First-principles data

formula, space group, functional, remark, result
SrPdAgGe₂, I4̄m2, r²SCAN, -, width of hyperbolic range 0.00 eV; mean interband ε2 from 800 to 2500 nm 16
Sb₄O₅Cl₂, P2₁/c, r²SCAN+rVV10, -, "electrons per atom (filled shells, Cl 3p) 5.6; band centre from the valence band top (filled shells, Cl 3p) -2.18 eV"
Ni₅PtSn₂, I4/mmm, r²SCAN, -, interband ε2 (3 eV) 10; interband ε2 (5 eV) 8.2
TiMo, Cmmm, r²SCAN, -, mean Bader basin volume (Ti) 12.0 Å³; mean Bader basin volume (Mo) 20.2 Å³
Ba2NpO2(PO4)2, C2/m, r²SCAN, -, "sizes of spin moments (with spin-orbit coupling, Np) 0.75 μB; net spin moment (with spin-orbit coupling) 0.94 μB per formula unit"
LaRh₂GeN, Cmcm, r²SCAN, -, volume 16.2 Å³ per atom
C13H13NO3, P-1, r²SCAN+rVV10, -, electron mass (at 3° from [110]) 2.0 m_e; electron mass (at 11° from [1−10]) 30 m_e
Pb₂Sn₃Se₆, C2/m, r²SCAN+rVV10, -, volume 29.0 Å³ per atom
U2PH2S, P-3m1, r²SCAN, -, nearest neighbours (U–H) 2.22 Å; nearest neighbours (H–S) 2.88 Å; nearest neighbours (U–P) 2.88 Å
RbBe₂PuCl₈, R3̄, r²SCAN+U, -, energy above hull 38 meV/atom; density 3.35 g/cm³
YBiO₂S, P3m1, r²SCAN, -, elastic constant (C11) 174 GPa; elastic constant (C12) 82.6 GPa; elastic constant (C13) 81.3 GPa; elastic constant (C33) 190 GPa; elastic constant (C44) 66.8 GPa; elastic constant (C14) -1.6 GPa
CuZn₈, I4/mmm, r²SCAN, -, mean Bader charge (Cu) -0.17 e; mean Bader charge (Zn) 0.02 e
AgPd2F11, Ibam, r²SCAN+rVV10, -, hole density of states mass 9.4 m_e; effective density of valence states at 300 K 7.2e+20 per cm³; distance to the next valence band 0.00 eV
La6Sn2ON, Fm-3m, r²SCAN+rVV10, -, mean Bader charge (La) 1.21 e; mean Bader charge (Sn) -1.95 e; mean Bader charge (O) -1.48 e; mean Bader charge (N) -1.86 e
MoO2IBr, Cc, r²SCAN+rVV10, -, energy above hull 23 meV/atom; cohesive energy 4.26 eV/atom; density 4.73 g/cm³; formation energy with spin-orbit coupling -1.333 eV/atom
YPt₅Al, P4/mmm, r²SCAN, -, elastic constant (C11) 257 GPa; elastic constant (C12) 159 GPa; elastic constant (C13) 143 GPa; elastic constant (C33) 242 GPa; elastic constant (C44) 73.2 GPa; elastic constant (C66) 106 GPa
BiRu₂O₆, P3̄1m, r²SCAN, -, gap slope with pressure -3.4 meV/GPa; calculated gap slope with log volume 0.48 eV; calculated least direct gap slope with log volume 1.35 eV; log moment slope with log volume 0.33; hydrostatic bulk modulus 140 GPa
C₆H₈N₂O₂, P2₁/c, r²SCAN+rVV10, -, hole mass (at 2° from a) 1.4 m_e; hole mass (along b) 12 m_e; hole mass (at 2° from the normal to the ab plane) 14 m_e
CsErSiS₄, P2₁2₁2₁, HSE06, 4f levels left out, calculated least direct gap 4.00 eV
Ba3Ta2N5F2, I4/mmm, r²SCAN, -, nearest neighbours (Ta–N) 1.95 Å; nearest neighbours (Ba–F) 2.73 Å; nearest neighbours (Ba–N) 2.78 Å
TiTa₃Nb₄, P4/mmm, r²SCAN, -, states at Fermi level with spin-orbit coupling 1.46 per eV per atom; cohesive energy with spin-orbit coupling 6.55 eV/atom
Ta₂PtAl₃, P6₃/mmc, r²SCAN, -, bulk modulus 193 GPa
K₃Mg₂ZnF₉, P3̄m1, r²SCAN, -, field gradient Vzz (Mg) 0.023 ×10²¹ V/m²; field gradient's asymmetry (Mg) 0.00; quadrupole coupling size (Mg) 0.112 MHz; highest NQR line (Mg) 0.033 MHz; field gradient Vzz (Zn) -0.132 ×10²¹ V/m²; field gradient's asymmetry (Zn) 0.00
La₄SnBiO, Cmcm, r²SCAN+rVV10, -, "electrons per atom (filled shells, Sn 5p) 3.0; band centre from the Fermi level (filled shells, Sn 5p) -1.54 eV; electrons per atom (filled shells, Bi 6s) 1.6; band centre from the Fermi level (filled shells, Bi 6s) -10.86 eV; electrons per atom (filled shells, Bi 6p) 3.7; band centre from the Fermi level (filled shells, Bi 6p) -2.42 eV"
KTl2PuCl6, P21/c, r²SCAN+U, -, volume 32.6 Å³ per atom
Fe3O2F2, Pmma, HSE06, -, calculated least direct gap 2.14 eV
Li₈TaO₆, P1̄, r²SCAN shifted to the HSE06 gap, -, calculated onset above band gap 0.27 eV; onset of direct absorption at 10 per μm 2.75 eV; direct absorption at 589 nm 4.0 per μm; efficiency of an ideal solar cell 0.5 μm thick by direct absorption 17.7 %
NiIrSe6, P-1, r²SCAN, -, mean Bader basin volume (Ni) 14.8 Å³; mean Bader basin volume (Ir) 17.0 Å³; mean Bader basin volume (Se) 25.4 Å³
RbCO₃, C2/c, r²SCAN shifted to the HSE06 gap, -, refractive index at 589 nm (at 21° from a) 1.42; refractive index at 589 nm (along b) 1.60; refractive index at 589 nm (at 59° from c) 1.67
La₃Mg₃IrIn₂, P6̄2m, r²SCAN, -, log moment slope with log volume -9.38; hydrostatic bulk modulus 50.8 GPa
MnC₆O₆N₂H₆S₂F₆, P1̄, r²SCAN+U+rVV10, -, other spins edge below the valence band top 1.26 eV; other spins edge above the conduction band bottom 0.50 eV
RbTl₂AsBr₆, R3̄, r²SCAN+rVV10, -, hole mass (in the ab plane) 5.1 m_e; hole mass (along c) 2.4 m_e